DFT results

monoclinic niobium ditelluride, Cd_Nb defect (site 2 of 2), 1 of 9 replaced
functional: r²SCAN+SOC
density of states within about 0.4 eV of the Fermi level: 0.513 states/eV per atom

Zn₁₀Cu₂Mg [P1̄], neutral Va_Zn defect (14-fold site), 26-atom supercell
functional: PBEsol
density of states within about 0.4 eV of the Fermi level: 0.283 states/eV per atom